Computed values

Ga2Al2BAs5 (space group No. 160), under uniaxial strain of -1.2% in the [0001] direction
functional: GFN1-xTB (tight binding)
strain energy: 1.148 meV per atom
applied uniaxial stress (σ > 0 for tension): -1.471 GPa

ScSi2 (space group No. 191)
functional: r2SCAN
ΔE_f: -0.38 eV atom⁻¹